According to r2SCAN molecular dynamics, the recoil ejection of SiCl2 from the surface of rearranged form of amorphous Si3N4 with NH2 and NH, then modified (added HCl: 6.9 per nm²) (kick along the outward normal to the group SiCl2 as a whole, which has 2 Si-N bonds to the surface and whose Si lies 4.09 Å below the highest atom, 1.16 nm² cell at 0 K, one trajectory after a recoil of 28.07 eV, the departing fragment being the kicked atoms with any ligands that hung on them, less any that have broken away) (remark: a learned potential made the glass) has a magnetic moment within the departing fragment's atomic spheres (at 61.04 fs) of 0.79 μB, a magnetic moment within the departing fragment's atomic spheres (at 71.54 fs) of 0.80 μB, a magnetic moment within the departing fragment's atomic spheres (at 83.54 fs) of 0.76 μB, a magnetic moment within the departing fragment's atomic spheres (at 104.54 fs) of 0.32 μB and a magnetic moment within the departing fragment's atomic spheres (at 118.04 fs) of 0.36 μB. According to RPBE//r2SCAN+rVV10, the reaction AsCl3(g) → AsCl2* + Cl* (dissociative adsorption; the two halves go to the two atoms of one dimer) at whichever two nearby dimer atoms give the lowest path (bare Ge and bare Ge) on clean Ge(001)-2x1 (2.56 nm² supercell) (remark: not checked against measurements) has an adsorption energy before reaction (negative if bound) of 0.09 eV and a reaction energy (from the separated reactants to the product) of -1.30 eV. At the r2SCAN+rVV10 level, the ligand transfer F* + Ga(NMe2)3 → NMe2* + GaF(NMe2)2, which hands NMe2 to the added Al atom (originally bonded to 5 F) on α-AlF3(01-12) with one extra AlF3 formula unit (1.92 nm² supercell) (remark: the product has a lower form) shows a length of the new N-Al bond in the product of 1.75 Å. According to r2SCAN meta-GGA, a Ga atom (bonded to 4 O; 3.09 Å from the defect) at an O vacancy (charge +2; the missing O was bonded to 2 Ga and 1 Zn; nearest metals Ga at 2.0 Å, Ga at 2.3 Å, Zn at 2.5 Å, Ga at 3.1 Å and Ga at 3.4 Å) in amorphous Ga-Zn oxide (Ga:Zn = 2:1) (remark: such values missed their lab check; a learned potential made the glass; includes a lasting rearrangement of the glass; the sign means little, as η is near 1) has a quadrupole coupling C_Q of ⁷¹Ga of -8.9 MHz and a field-gradient asymmetry η of 0.96. According to r2SCAN+rVV10, a loss peak (mostly the O-H stretch of weakly hydrogen-bonded OH bonded to Si; the higher in wavenumber of 2 such) in the infrared difference spectrum (after less before, reacting groups only, field normal to the surface, 20 cm-1 line width) of the step O-SiMe3* + HfCl4 → O-HfCl3* + SiMe3Cl (earlier: SiMe3(NMe2) binds at O-H and loses NMe2 as HNMe2) on α-cristobalite SiO2(101) with 4.9 single silanols per nm² (1.6 nm² cell) (remark: such values missed their lab check in r2SCAN+rVV10; the product may have lower forms) has a harmonic wavenumber of 3743 cm-1. According to ωB97M-V//ωB97X-D3(BJ), the gas-phase dissociative ionization e⁻ + TeCl(NEt2) → Te(NEt2) + Cl⁺ + 2 e⁻ (remark: not checked against measurements) has a thermochemical threshold energy at 0 K of 15.72 eV. At the RPBE//rev-vdW-DF2 level, the reaction chd* → cyclo[CH2CHCHCHCHCH]* + H* on Ir(111) precovered with 2.9 CH2CHCH2 per nm² (1.03 nm² cell, chd: 1,3-cyclohexadiene) (remark: the layer rearranges into a higher form than its reference, and a lower one may exist) shows an energy of the transition state less that on the clean surface, both relative to the gas of 1.79 eV. According to transition-state theory on RPBE with PBEsol's prefactor, a single Pd adatom at a B step (with a triangular microfacet) of Rh(111) (remark: the same calculation in r2SCAN+rVV10 missed its lab check on barriers) has a rate per path of hopping on the terrace (25 °C) of 1.3e+10 s⁻¹ and a rate per path of hopping on the terrace (100 °C) of 3.5e+10 s⁻¹. At the PBEsol on HSE06 geometries level, an oxygen antisite on the nitrogen site complexed with a carbon-for-nitrogen substitution in Si2N2O (Cmc21, no. 36) (charge +1, spin 1/2, about C1 symmetry, nucleus: Si with 1 O at 1.61 Å, 2 N at 1.72 to 1.73 Å and 1 C at 1.81 Å, 1.81 Å from the atom with the most spin) (remark: the isotropic part lacks core polarization) shows an isotropic ²⁹Si hyperfine coupling a of 26.5 MHz and an axial ²⁹Si hyperfine coupling b (A∥ = a + 2b) of -0.92 MHz. At the r2SCAN+rVV10 level, polar orthorhombic (Pca21) ZrO2 with Y on 6.25% of the cation sites and V on 6.25% of the cation sites (stress-free, one quasi-random Zr28Y2V2O64 cell) (remark: not checked against measurements) shows a mean optical permittivity of 5.15. According to r2SCAN+rVV10, a shorted thin-film capacitor of wurtzite-structured Al0.67Sc0.33N(0001) with Ti-terminated TiN(111) as top and bottom electrodes (8 cation planes thick, ordered alloy with zigzag chains of the rarer cation, rock-salt TiN strained to fit the film, abrupt single-domain model, polarized from bottom to top, with one added N atom in the layer of cation plane 6 from the bottom, one per 55 Å², neutral cell, planes counted from the interface that the polarization points away from) (remark: not checked against measurements; the electrode is strained by up to 5.6%) has a mean cation Bader charge in cation plane 1 of 2.15 e, a mean cation Bader charge in cation plane 2 of 2.23 e, a mean cation Bader charge in cation plane 3 of 2.23 e, a mean cation Bader charge in cation plane 4 of 2.23 e, a mean cation Bader charge in cation plane 5 of 2.23 e and a mean cation Bader charge in cation plane 6 of 2.23 e. According to DD-PBE0 on HSE06 geometries, In on C's site in C (Fd-3m) (charge +1, spin 1, about C3v symmetry, nucleus: C with 4 C at 1.50 to 1.57 Å, 1.5 Å from the atom with the most spin, mean of 6 alike) has an isotropic ¹³C hyperfine coupling a of -5.67 MHz, an axial ¹³C hyperfine coupling b (A∥ = a + 2b) of 1.55 MHz and a net spin on the atom (in its Voronoi cell) of 0.018 electrons. According to detailed balance with unit sticking on optB88-vdW//rev-vdW-DF2, CH3CH2CH2CH3 adsorbed on θ-CuAl2(101) (Al/Cu-terminated) (remark: the same calculation in rev-vdW-DF2 missed its lab check on binding energies) has a log10 of the desorption rate constant in s⁻¹ (200 °C) of 11.2, a log10 of the desorption rate constant in s⁻¹ (300 °C) of 11.8 and a log10 of the desorption rate constant in s⁻¹ (400 °C) of 12.2. According to PBEsol on HSE06 geometries, an aluminum-for-tin substitution complexed with an aluminum-for-tin substitution in rutile SnO2 (P42/mnm, no. 136) (charge 0, spin 1, about C1 symmetry, nucleus: Sn with 6 O at 2.02 to 2.26 Å, 4.86 Å from the atom with the most spin) (remark: not a gapped ground state in this method; the isotropic part lacks core polarization) has an isotropic ¹¹⁹Sn hyperfine coupling a of 77.3 MHz and an axial ¹¹⁹Sn hyperfine coupling b (A∥ = a + 2b) of 1.00 MHz. According to HSE06 on r2SCAN geometries, an O atom (bonded to 2 In and 2 Ga; to 2 In and 1 Ga without the defect; 3.77 Å from the defect) at an O vacancy (charge +2; the missing O was bonded to 3 In and 1 Ga; nearest metals In at 2.3 Å, In at 2.3 Å, Ga at 2.5 Å, In at 2.9 Å and Ga at 3.6 Å) in amorphous In-Ga oxide (In:Ga = 1:2) (remark: such values missed their lab check; a learned potential made the glass; includes a lasting rearrangement of the glass) has a quadrupole coupling C_Q of ¹⁷O of 3.14 MHz. At the B3LYP-D4/C-PCM with 12 explicit outer waters level, the [Mn(C2H3O2)2(H2O)3] species in an aqueous medium (octahedral, sextet, ligand bound by 3 carboxyl O; ligand, in any protonation state: acetate) (remark: a structure keeps a stray imaginary mode) shows a mean bond length from Mn to the ligand's carboxyl O of 2.249 Å, a mean bond length from Mn to water of 2.202 Å, a number of hydrogen bonds donated to the outer waters of 5 and a number of hydrogen bonds accepted from the outer waters of 6.